compound & space group & system & functional & result \\
\hline
ScTaO4 & Pmn21 & (100) surface, 5.9 Å film & DFT (r2SCAN) & VBM depth below vacuum 7.24 eV \\
Sc3ZrSn2N2 & P3m1 & Ti substituting for Zr, 1 in 4 & DFT (PBEsol) & near-Fermi-level density of states (DOS, window half-width ≈ 0.4 eV) 0.397 states/eV per atom \\
BiZnCu & F-43m, no. 216 & (110) face, 10.9 Å thick & hybrid DFT (HSE06) & vacuum work function 4.40 eV \\
Ta2Ir2AlSb & I-42d & (110) surface, 6.4 Å film & DFT (PBEsol) & vacuum work function 4.43 eV \\